Computed values

r2SCAN+rVV10//rev-vdW-DF2 predicts that the reaction AlH3(N(CH3)3)* → AlH3* + N(CH3)3* on Al/Sc-terminated Al3Sc(111) precovered with 2.5 (MeCp) per nm² (2.03 nm² cell) (remark: the same calculation in rev-vdW-DF2 missed its lab check on clean surfaces' barriers; the surface itself rearranges; the layer rearranges into a higher form than its reference, and a lower one may exist; may include a further rebuilding of the surface) has an ETS relative to the gas-phase reactant of -0.36 eV.
r2SCAN+rVV10//rev-vdW-DF2 predicts that dissociation of adsorbed NiCl2 into NiCl* and Cl* on Ni-terminated δ-Ni2Si(100) (lattice parameters b < a < c) bearing 9.6 O atoms per nm² (1.05 nm² cell) (remark: the same calculation in rev-vdW-DF2 missed its lab check on clean surfaces' barriers; the layer has a lower arrangement that the search missed; the barrier may be too high, as the path starts above the reactants' lowest state; the surface itself rearranges; the layer rearranges into a higher form than its reference, and a lower one may exist; may include a further rebuilding of the surface; the saddle is mainly another motion than the bond's breaking) has an ETS relative to the gas-phase reactant of -3.14 eV and a transition-state energy relative to that on the clean surface, both referenced to the gas phase of 0.33 eV.
optB88-vdW//rev-vdW-DF2 gives the step HCHO* → HCO* + H* on hfac-precovered Ir(111) (1.9 hfac/nm²) (1.61 nm² cell, hfac: hexafluoroacetylacetonate) (remark: the same calculation in rev-vdW-DF2 missed its lab check on clean surfaces' barriers; any barrier to entering the layer is left out; the saddle is mainly another motion than the bond's breaking) an ETS relative to the gas-phase reactant of -0.72 eV.
rev-vdW-DF2 predicts that CH3CH2OH* → CH3CHOH* + H* on Mo(110) precovered with 10.7 O/nm² (1.12 nm² cell) (remark: this method missed its lab check on clean surfaces' barriers; the layer has a lower arrangement that the search missed; any barrier to entering the layer is left out) has an ETS relative to the gas-phase reactant of 0.04 eV.
RPBE//rev-vdW-DF2 gives Cl transfer to the surface (SiH2Cl2* → SiH2Cl* + Cl*) on the Si-terminated NbSi2(10-12) slab with a preadsorbed Nb layer of 16.9 atoms nm⁻² (1.53 nm² cell) (remark: the layer has a lower arrangement that the search missed; the surface itself rearranges; the layer is metastable; further bonds break past the saddle) an ETS relative to the gas-phase reactant of -2.35 eV.
optB88-vdW//rev-vdW-DF2 gives the reaction RuCl2(CO)3* → RuCl2(CO)2* + CO* on Ru/Si-terminated CsCl-type RuSi(110) precovered with 14.4 Si per nm² (0.97 nm² cell) (remark: the same calculation in rev-vdW-DF2 missed its lab check on clean surfaces' barriers; the barrier may be too high, as the path starts above the reactants' lowest state; only an estimate, as no saddle converged) an ETS relative to the gas-phase reactant of -1.56 eV and a transition-state energy relative to that on the clean surface, both referenced to the gas phase of 1.09 eV.
RPBE//rev-vdW-DF2 gives WOF4(ads) → WOF3(ads) + F(ads) on WSi2(112) (tetragonal, Si termination, H precoverage 7.2 nm⁻²) (1.24 nm² cell) (remark: the barrier may be too high, as the path starts above the reactants' lowest state; the layer rearranges into a higher form than its reference, and a lower one may exist; any barrier to entering the layer is left out) an ETS relative to the gas-phase reactant of 0.97 eV.
r2SCAN+rVV10//rev-vdW-DF2 predicts that the reaction Ru(acac)2(CO)2* → Ru(acac)2(CO)* + CO* on Al-terminated RuAl(100) precovered with 11.2 H per nm² (1.61 nm² cell, acac: acetylacetonate) (remark: the same calculation in rev-vdW-DF2 missed its lab check on clean surfaces' barriers; any barrier to entering the layer is left out) has an ETS relative to the gas-phase reactant of -4.30 eV.
RPBE//rev-vdW-DF2 gives the reaction Si2Cl6* → SiCl2SiCl3* + Cl* on Si-terminated CoSi2(111) precovered with 2.7 (EtCp) per nm² (1.49 nm² cell) (remark: the barrier may be too high, as the path starts above the reactants' lowest state; the layer rearranges into a higher form than its reference, and a lower one may exist; the barrier may be too low, as DFT didn't follow the whole path) an ETS relative to the gas-phase reactant of 3.08 eV.
optB88-vdW//rev-vdW-DF2 predicts that SiHCl3(ads) → SiCl3(ads) + H(ads) on MoSi2(112) (tetragonal, Si termination, F precoverage 14.5 nm⁻²) (1.24 nm² cell) (remark: the same calculation in rev-vdW-DF2 missed its lab check on clean surfaces' barriers; the layer has a lower arrangement that the search missed; the surface itself rearranges; the layer rearranges into a higher form than its reference, and a lower one may exist; may include a further rebuilding of the surface) has an ETS relative to the gas-phase reactant of 1.09 eV and a transition-state energy relative to that on the clean surface, both referenced to the gas phase of 1.05 eV.
RPBE//rev-vdW-DF2 predicts that the reaction Si2H6* → 2 SiH3* on Si-terminated C54-TiSi2(111) precovered with 10.3 CH3 per nm² (1.36 nm² cell) (remark: the layer has a lower arrangement that the search missed; the barrier may be too high, as the path starts above the reactants' lowest state; the surface itself rearranges; the program warned about an electronic state; counts from the reactant's rearranged layer; the top may be too high, as its layer is in a higher form than the reactant's; may include a further rebuilding of the surface; the barrier may be too low, as DFT didn't follow the whole path) has an ETS relative to the gas-phase reactant of 3.63 eV.
optB88-vdW//rev-vdW-DF2 predicts that H abstraction from the dmbd ligand, Ru(dmbd)(CO)3* → Ru(CH3C(CH)C(CH2)CH3)(CO)3* + H*, on CO-covered Ru(0001) (3.8 nm⁻²) (1.59 nm² cell, dmbd: 2,3-dimethylbutadiene) (remark: the same calculation in rev-vdW-DF2 missed its lab check on clean surfaces' barriers) has an ETS relative to the gas-phase reactant of -3.22 eV.
RPBE//rev-vdW-DF2 predicts that the reaction SiH3N(CH3)2* → SiH2N(CH3)2* + H* on Si-terminated PtSi(011) (axes b < a < c) precovered with 3.8 CH3 per nm² (1.58 nm² cell) (remark: any barrier to entering the layer is left out) has an ETS relative to the gas-phase reactant of 0.82 eV.
optB88-vdW//rev-vdW-DF2 predicts that the reaction SiH2I2* → SiH2I* + I* on Si-terminated TaSi2(10-12) precovered with 7.9 CH3 per nm² (1.53 nm² cell) (remark: the same calculation in rev-vdW-DF2 missed its lab check on clean surfaces' barriers; the layer has a lower arrangement that the search missed; the surface itself rearranges; a lower path, on which other bonds change too, may exist; the barrier may be too low, as DFT didn't follow the whole path) has an ETS relative to the gas-phase reactant of 1.49 eV.
r2SCAN+rVV10//rev-vdW-DF2 gives the splitting of surface-bound SiHCl3 into surface-bound SiHCl2 and Cl on the Ni/Si-terminated (111) face of NiSi already carrying 8.6 CO adsorbates per square nanometer (1.16 nm² cell) (remark: the same calculation in rev-vdW-DF2 missed its lab check on clean surfaces' barriers; the barrier may be too high, as the path starts above the reactants' lowest state; the surface itself rearranges; the layer rearranges into a higher form than its reference, and a lower one may exist; further bonds break past the saddle) an ETS relative to the gas-phase reactant of 2.26 eV and a transition-state energy relative to that on the clean surface, both referenced to the gas phase of 1.98 eV.
RPBE//rev-vdW-DF2 gives the dissociation of adsorbed CH3CH2I into adsorbed CH2CH2I and H on PF3-precovered Rh(111) (3.0 PF3 per nm²) (1.01 nm² cell) (remark: any barrier to entering the layer is left out; further bonds break past the saddle) an ETS relative to the gas-phase reactant of 1.21 eV.
r2SCAN+rVV10//rev-vdW-DF2 predicts that Cl transfer to the surface (NiCl2* → NiCl* + Cl*) on the Si-terminated NiSi2(111) slab with a preadsorbed H layer of 7.8 atoms nm⁻² (1.15 nm² cell) (remark: the same calculation in rev-vdW-DF2 missed its lab check on clean surfaces' barriers; the layer rearranges into a higher form than its reference, and a lower one may exist) has an ETS relative to the gas-phase reactant of -1.60 eV and a transition-state energy relative to that on the clean surface, both referenced to the gas phase of 1.24 eV.
RPBE//rev-vdW-DF2 predicts that SiH(CH3)3* → SiH(CH3)2* + CH3* on Cu(111) (remark: a lower path, on which other bonds change too, may exist; only an estimate, as no saddle converged) has an ETS relative to the gas-phase reactant of 1.87 eV.
optB88-vdW//rev-vdW-DF2 gives bond scission in AlH(CH3)2* to give AlH(CH3)* and CH3* on Al-terminated Al3Ta(110) with a pre-existing I adlayer of 5.7 atoms per nm² (1.4 nm² cell) (remark: the same calculation in rev-vdW-DF2 missed its lab check on clean surfaces' barriers; the layer rearranges into a higher form than its reference, and a lower one may exist; any barrier to entering the layer is left out; only an estimate, as no saddle converged; further bonds break past the saddle) an ETS relative to the gas-phase reactant of -1.07 eV.
RPBE//rev-vdW-DF2 predicts that the reaction Cu(hfac)(cod)* → Cu(cyclo[CH2CH2CHCHCH2CHCHCH])(hfac)* + H* on Al-terminated θ-CuAl2(001) precovered with 1.6 hfac per nm² (1.83 nm² cell, cod: 1,5-cyclooctadiene, hfac: hexafluoroacetylacetonate) (remark: the barrier may be far too high, as the path may not begin at the reactant's lowest pose; the surface itself rearranges; the layer rearranges into a higher form than its reference, and a lower one may exist; the barrier may be too low, as DFT didn't follow the whole path) has an ETS relative to the gas-phase reactant of 2.01 eV.
r2SCAN+rVV10//rev-vdW-DF2 predicts that the reaction CoCl2* → CoCl* + Cl* on Co/Si-terminated CoSi(100) precovered with 6.8 CH3 per nm² (1.17 nm² cell) (remark: the same calculation in rev-vdW-DF2 missed its lab check on clean surfaces' barriers; the barrier may be too high, as the path starts above the reactants' lowest state; the energy of spin polarization is rev-vdW-DF2's; the layer rearranges into a higher form than its reference, and a lower one may exist; the slab's lower magnetic state isn't used) has an ETS relative to the gas-phase reactant of -1.09 eV and a transition-state energy relative to that on the clean surface, both referenced to the gas phase of 1.60 eV.
rev-vdW-DF2 gives the reaction TiCpCl3* → TiCpCl2* + Cl* on Al-terminated γ-TiAl(110) precovered with 3.7 CH3CH(CH2)CH3 per nm² (1.37 nm² cell) (remark: this method missed its lab check on clean surfaces' barriers; the barrier may be too high, as the path starts above the reactants' lowest state; the surface itself rearranges; the layer rearranges into a higher form than its reference, and a lower one may exist; may include a further rebuilding of the surface) an ETS relative to the gas-phase reactant of 0.26 eV.
RPBE//rev-vdW-DF2 predicts that the Si2Cl6* → 2SiCl3* step on Si-terminated Mo3Si(110) + 8.9 Si/nm² (1.35 nm² cell) (remark: the path may rise further; only an estimate, as no saddle converged) has an ETS relative to the gas-phase reactant of 1.45 eV.
rev-vdW-DF2 gives the reaction SiH3CH3* → SiH2CH3* + H* on Si-terminated MnP-type RhSi(011) (axes b < a < c) precovered with 8.8 CH3 per nm² (1.58 nm² cell) (remark: this method missed its lab check on clean surfaces' barriers; the layer has a lower arrangement that the search missed; the barrier may be too high, as the path starts above the reactants' lowest state; counts from the reactant's rearranged layer; the top may be too high, as its layer is in a higher form than the reactant's; the search may have missed a lower arrangement of the layer) an ETS relative to the gas-phase reactant of 0.98 eV.